Pca2_1 Hf$_{0.5}$Zr$_{0.5}$O$_{2}$ (010) slab in vacuum (6 cation layers), polar axis c, Hf and Zr in alternate planes, with 1 × (3 O replaced by 2 N) on each face per 27 Å² cell by one-shot HSE06 on r2SCAN+rVV10 orbitals and geometries (remark: not checked against measurements; the k-mesh can miss a band edge) => ionization energy of the surface with the higher vacuum level 7.12 eV, lower of the two faces' vacuum levels minus the valence band edge energy 5.74 eV, electron affinity χ on the side with the higher vacuum level 3.80 eV, E$_{EA}$ on the low-vacuum-level side of the slab 2.41 eV, calculated E$_{gap}$ (counting any surface states) 3.3 eV
Pca2_1 ZrO$_{2}$ (010) slab in vacuum (2 cation layers), polar c axis, optimized in-plane lattice constants, as-cut surface areas used, unpassivated by one-shot HSE06 on r2SCAN+rVV10 orbitals and geometries (remark: not checked against measurements; the film left that phase as it relaxed, and what it became depends on the search; the k-mesh can miss a band edge) => mean ionization potential (IP) of the top and bottom surfaces 9.37 eV, depth of the conduction band minimum below the vacuum level, averaged over both faces 3.03 eV, calculated E$_{gap}$ (counting any surface states) 6.3 eV
isolated slab with 8 metal-atom layers built from bulk P42/nmc HfO$_{2}$ in the (100) orientation, reference cell for hkl: 3.6 × 3.6 × 5.2 Å, adsorbate loading per face: 1 HCl per 37 Å² by one-shot HSE06 on r2SCAN+rVV10 orbitals and geometries (remark: this method missed its lab check; sensitive to the arrangement of H; the k-mesh can miss a band edge) => bulk-referenced ionization potential (average of the two surfaces) 8.86 eV